In2Ga2AlP5 (space group Imm2, no. 44) | DFT-LDA | hole mass (harmonic mean over directions): 0.206 m_e
ScSbV2O8 (space group P2) | r2SCAN meta-GGA (remark: doubtful) | hole mass (harmonic mean over directions): 1.797 m_e